| formula | space group | method | result |
|---|---|---|---|
| triclinic La4LuSc3O12 (lanthanum lutetium scandium oxide) | P-1 | DFT-PBEsol | hole mass (harmonic mean over directions) 1.097 m_e |
| orthorhombic K2Fe6O7 (potassium iron oxide) | Pnnm | DFT-r2SCAN | largest spin moment on one atom 3.560 μB |